First-principles data

compound	symmetry	system	method	remark	result
grain boundary diffusion of Cl along the Σ5 (210)[001] symmetric tilt grain boundary in fcc Ag	-	-	GGA-PBEsol	the same calculation in r2SCAN missed its lab check; may depend on the cell's width	Em of the Cl interstitial/interstitialcy along [1-20] 0.47 eV
ordered Mg0.75Cd0.25Te	P-43m, #215	vanadium-on-magnesium substitution, ordered alloy	r2SCAN+rVV10 with HSE06 band edges	such peaks were too low in GaN; this method missed its lab check on levels	peak emission energy Eem for electron capture at charge +1 (if radiative) 1.19 eV
bare CuO(111)	-	reaction Cu* + 2 H(Me2amd)(g) → Cu vacancy holding 2 H + Cu(Me2amd)2(g) (Me2amd = N,N'-dimethylacetamidinate) at a top Cu atom (originally bonded to 3 O), 1.39 nm² cell	HSE06-D3(BJ)//r2SCAN+rVV10	r2SCAN+rVV10 missed its lab check on which materials etch; another spin state is close in energy; r2SCAN+rVV10 distorts this crystal's cell	overall reaction energy, normalized per atom removed 0.24 eV
methylated silica glass (SiCOH) with equal numbers of methyl groups and Si atoms (simulation cell Si22C22O33H66)	-	reaction Si-CH3 + HBr → Si-Br + CH4 of one molecule with one Si-CH3 bond, representative Si–C bond (1.84 Å), attacked Si bonded to O at 1.62, 1.63 and 1.63 Å and to C at 1.84 Å, leaving C with 3 H and 1 Si at 111°, 111° and 111° to the bond	r2SCAN+rVV10	the glass is a bond-switching model	change in zero-point energy on forming the prereaction complex from the gas-phase molecule and the empty glass 0.05 eV; ZPE(TS) − ZPE(free gas) − ZPE(empty glass) 0.06 eV; change in zero-point energy on reaction, from the free gas and the empty glass to the reacted glass and the free by-product 0.08 eV
Ta2AlC	P63/mmc	Ag on C's site	PBEsol on r2SCAN geometries	not checked against measurements	heat of solution of silver (references: bulk Ag, diamond-phase carbon) 8.57 eV
wurtzite AlN	P63mc	C on N's site next to Ge on Al's site, charge -1, spin 1/2, about Cs symmetry, nucleus: Al with 4 N at 1.88 to 1.90 Å, 5.23 Å from the atom with the most spin, mean of 2 alike	r2SCAN on HSE06 geometries	this charge is never the stable one; the isotropic part lacks core polarization	a_iso(²⁷Al) 12.1 MHz; ²⁷Al anisotropic hyperfine constant b (A∥ = a + 2b) 0.43 MHz
additional lanthanum atom in the amorphous MgSiO3 matrix	-	in the 0 charge state, mean over the most stable site of each cell	r²SCAN	this method missed its lab check; a learned potential made the glass; charge or spin leaves the guest in some cells	separation of the lanthanum atom from its closest neighbor 2.36 Å
ordered Hf0.5Zr0.5O2	Pc, #7	tungsten-aluminum pair (W_Hf–Al_Zr), ordered alloy, ground-state structure in each charge state	HSE	the supercell may bias an open shell's anisotropy; its two charges lie on unlike sites or axes; it may have changed its form; not checked against measurements	(+1/0) charge transition level above the VBM at +1.5% hydrostatic volume change 3.411 eV
F-modified Si(100) (16.9 F nm⁻² added to the bare p(2×2) buckled-dimer reconstruction)	-	one impact of a neutral 25 eV Ar atom, normal incidence, aimed 0.1 Å from the highest Si atom, on a line passing 1.43 Å from F 0.7 Å above the top and 1.53 Å from F 0.7 Å above the top, slab at 0 K, at the moment of greatest force on the projectile	r2SCAN+rVV10 on r2SCAN geometries	not checked against measurements; one trajectory, not a mean	potential energy with respect to the substrate at rest and the projectile at infinite separation 14.07 eV
amorphous ternary oxide containing indium and gallium in a mole ratio of 1 to 2	-	O atom (bonded to 3 In and 1 Ga; 3.03 Å from the defect) at an O vacancy (charge +2; the missing O was bonded to 2 In and 1 Ga; nearest metals Ga at 2.2 Å, In at 2.5 Å, Ga at 2.5 Å, In at 2.9 Å and In at 3.5 Å)	HSE06 on r2SCAN geometries	such values missed their lab check; a learned potential made the glass	¹⁷O QCC (C_Q) 2.69 MHz
amorphous In-Ga oxide (In:Ga = 3:1)	-	O atom (neighbours Ga at 1.85 Å (which has 4 O), In at 2.10 Å (5 O), In at 2.19 Å (5 O), In at 2.64 Å (6 O)), defect-free, quenched sample 6, 1 eV broadening, energy scale calibrated to ZnO's measured peak	r2SCAN with a full core hole	such values missed their lab check; a learned potential made the glass	photon energy at which the O K-edge absorption cross section first reaches 0.25 Mb 532.00 eV; spectral centroid Ec of the oxygen K-edge absorption in the range 528 to 548 eV 538.25 eV; energy of the 1st of 3 peaks in the oxygen K-edge X-ray absorption spectrum 534.4 eV; photon energy of O K-edge absorption peak 2 of 3 538.3 eV; energy position of peak 3 of 3 in the O K-edge absorption spectrum 542.3 eV
one additional B atom incorporated in an amorphous Ta4N5 matrix	-	in one cell, at the highest saddle of the easiest endless path, with nearby atoms N 1.44, N 1.46, Ta 2.36, Ta 2.39, Ta 2.41, Ta 2.62, Ta 2.77 Å away	r²SCAN	a learned potential made the glass	Bader effective charge of B 1.54 e; approximate partial volume of B 4.9 Å^3; maximum atomic displacement in the host (occurring for N) 0.34 Å
clean MgO(100) surface	-	ordered monolayer of the phosphonic acid C8H19O3P (R-PO(OH)2 → RPO3H* + H*, R = octyl, H* on a surface anion), 3.25 × 10¹⁴ molecules/cm², 2 per cell	optB88-vdW on rev-vdW-DF2 geometries	not checked against measurements	SAM formation energy per molecule vs the unfunctionalized surface and gas-phase precursor (negative if exothermic) -3.22 eV
amorphous ternary oxide containing indium and zinc in a mole ratio of 5 to 1	-	O atom (bonded to 4 In at 2.09 to 2.42 Å), pristine, quenched model 4	LAK on r2SCAN geometries	such values missed their lab check; a learned potential made the glass; the sign means little, as η is near 1	¹⁷O QCC (C_Q) 2.66 MHz
reaction Ni(CH2CHCH2)Cp(g) + 2 SiH4(g) → NiSi2(s) + CpH(g) + 3/2 C2H2(g) + 9/2 H2(g)	-	-	rev-vdW-DF2	this method missed its lab check, putting depositions too far uphill	electronic energy of reaction 1.51 eV; Gibbs free energy change at 200 °C for gaseous reactants and products each at 1 bar -1.20 eV; Gibbs free energy change at 300 °C for gaseous reactants and products each at 1 bar -1.69 eV; Gibbs free energy change at 400 °C for gaseous reactants and products each at 1 bar -2.20 eV
dissociation of adsorbed SiBr2N(CH3)2 to adsorbed SiBrN(CH3)2 and Br on Sc/Si-terminated ScSi(010) (unit cell with c < a < b)	-	-	r2SCAN+rVV10//rev-vdW-DF2	the same calculation in rev-vdW-DF2 missed its lab check; a reactant or product has no intact minimum; further bonds break past the saddle	reaction barrier measured from the adsorbed reactant 0.17 eV
monoclinic ZrO2	-	barium-on-zirconium substitution (Ba_Zr), N↑ − N↓ equivalent to 1 μB at q = -1 and 0 μB at q = -2	HISS	one charge is never the lowest (negative U); this method missed its lab check	double acceptor level (-1/-2) above Ev 1.94 eV; double acceptor level (-1/-2) below Ec 4.20 eV
the aqueous cleavage of the Si-O bond of Si(OSiH3)3-OSiH3 (a cluster model of SiO2) by HF with H3PO4	-	3 further explicit waters, etchant at 1 mol/L, its parts already together, associative path	r2SCAN-D4/SMD//B3LYP-D4	this method missed its lab check	free energy of the pre-reaction complex with respect to the isolated reactants at 25 °C 36.6 kJ/mol; activation free energy ΔG‡ from the isolated reactants to TS1 at 25 °C (H transfer with formation of the Si-F bond) 64.5 kJ/mol; Gibbs energy change from the separated reactants to the first intermediate (adduct) at 25 °C 48.5 kJ/mol; ΔG‡(TS2, H transfer) measured from the separated reactants at 25 °C 48.1 kJ/mol; Gibbs energy ΔG of the 2nd intermediate (addition complex) relative to the infinitely separated reactants at 25 °C 51.9 kJ/mol; TS3 free energy vs. free reactants (Si-O bond rupture, 25 °C) 56.6 kJ/mol
vapor-phase ligand metathesis of GeH4 with Al(CH3)2Cl giving GeH3Cl and AlH(CH3)2	-	-	ωB97M-V//ωB97X-D3(BJ)	-	Eckart tunneling correction factor for the highest transition state at 100 °C 1; Eckart tunneling correction factor for the highest transition state at 200 °C 1; Eckart tunneling correction factor for the highest transition state at 300 °C 1; Eckart tunneling correction factor for the highest transition state at 400 °C 1
vapor-phase conversion of BCl3 and GeH3 into BCl2 and GeH3Cl by an abstraction mechanism	-	-	transition-state theory with Eckart tunneling on PW6B95-D3(BJ)//ωB97X-D3(BJ)	-	log10 of the bimolecular rate constant in cm³/(molecule·s) at 100 °C (high-pressure limit) -25.4; log10 of the bimolecular rate constant in cm³/(molecule·s) at 200 °C (high-pressure limit) -22.8; log10 of the bimolecular rate constant in cm³/(molecule·s) at 300 °C (high-pressure limit) -21.1; log10 of the bimolecular rate constant in cm³/(molecule·s) at 400 °C (high-pressure limit) -19.9
activated complex in the gas-phase protolytic reaction between Al(C2H5)Cl2 and HCl that yields AlCl3 and C2H6	-	reaction path with spin multiplicity 1	ωB97X-D3(BJ)	-	imaginary frequency ν‡ (absolute value) 832 cm⁻¹; Σq_Hirshfeld (atoms of reactant 1) -0.09 e
free-standing 2H-phase WS2 monolayer with one S atom replaced by CF	-	-	HSE	not checked against measurements	formation energy when neutral (from graphite, F2 gas and α-S) 0.91 eV
the reaction Zr(CH3)Cp2* → Zr(CH3)(Cp)* + (Cp)* on Al-terminated D023-ZrAl3(110)	-	-	rev-vdW-DF2	this method missed its lab check; the barrier may be far too high, as the path may not begin at the reactant's lowest pose	reaction barrier measured from the adsorbed reactant 0.82 eV
aqueous ligand exchange [Pt(H2O)4]²⁺ + Br⁻ → [PtBr(H2O)3]⁺ + H2O	-	-	ωB97M-V/SMD//B3LYP-D4 with 12 explicit outer waters	this method missed its lab check; the method's mean absolute error on like measurements is 2.5 log units	base-10 logarithm of the binding constant K at 25 °C 4.1; standard-state reaction Gibbs free energy (25 °C) -23.5 kJ/mol
ZrSi2	Cmcm, #63	free-standing wire, 0.93 nm across and running along [001],, Zr5Si10 per period, 15 atoms in total	RPBE on rescaled r2SCAN geometries	partly reconstructed from the ideal cut	density of states at the Fermi level 0.233 states/(eV atom)
elementary step CH2CHCH* + * → C2H2* + CH2* on Al-terminated Ni2Al3(10-11)	-	-	RPBE//rev-vdW-DF2	-	reaction barrier measured from the adsorbed reactant 1.29 eV
BN	F-43m, #216	diffusion of interstitial sulfur, path: the lowest for long-range travel, charge 0	r²SCAN	not checked against measurements	E_mig 4.84 eV; activation volume for migration (positive when the barrier increases with pressure) -0.4 Å^3; lowest slope of migration energy vs. tensile biaxial strain in the (001) plane among hop orientations -162 meV/%; biaxial strain sensitivity of the activation energy for migration, (001) plane, tension positive, signed maximum over orientations 177 meV/%; lower limit over orientations of the slope of hopping barrier versus tensile strain, uniaxial loading along [110] -123 meV/%; highest change in migration barrier per unit tensile strain over all orientations, uniaxial stress along [110] 255 meV/%
gas-phase reaction PtF5I + HI → PtF4I2 + HF	-	-	PW6B95-D3(BJ)//ωB97X-D3(BJ)	the same calculation in ωB97M-V missed its lab check on activation energies; a lower saddle may exist; one step's saddle wasn't found in DFT; strong spin-orbit coupling is left out	H(TS) − H(separated reactants) at 298 K for triplet step 2 of 2 -157.2 kJ/mol
α-cristobalite SiO2(101) with 4.9 single silanols per nm²	-	loss peak (mostly the antisymmetric Si-O stretch of O bonded to two Si) in the infrared difference spectrum (after less before, reacting groups only, field normal to the surface, 20 cm-1 line width) of the step O-SiH3* + H2O → O-SiH2(OH)* + H2 (earlier: SiH3(NiPr2) binds at O-H and loses NiPr2 as HNiPr2), 1.6 nm² cell	r2SCAN+rVV10	such values missed their lab check in r2SCAN+rVV10; the product may have lower forms	harmonic normal-mode frequency 1158 cm⁻¹
Nb(N(CH3)2)5 + CH3OH → Nb(N(CH3)2)4(CH3O) + HN(CH3)2 (gas phase)	-	-	r2SCAN-D4//ωB97X-D3(BJ)	the same calculation in ωB97M-V missed its lab check on transition metals' reaction enthalpies	heat of reaction ΔH at 298 K -57.7 kJ/mol
NbSi2	P6222	free-standing 1.2 nm thick (10-10) film, 17 atomic layers, both faces Si-terminated and cut 0.66 Å above the next Si layer, 300 K, current along [1-210]	PBEsol + non-self-consistent spin-orbit coupling on rescaled r2SCAN geometries	not checked against measurements	width-normalized ballistic conductance 3.28 G₀/nm; conductance per unit cross-section in the ballistic limit 0.212 ×10¹⁵ S/m²; bulk-normalized ballistic conductance per area 0.589; conductivity relative to bulk at the same constant relaxation time 0.272
O absorbed interstitially just under the (10-11) surface of Ru	-	weakest-bound of 10 O_ads per cell (15.1 nm⁻²) taken to its lowest-energy site with depth between 2.15 and 4.3 Å, the rest remaining O_ads	rev-vdW-DF2	this method missed its lab check on pure metals	E − E(O on surface) 2.32 eV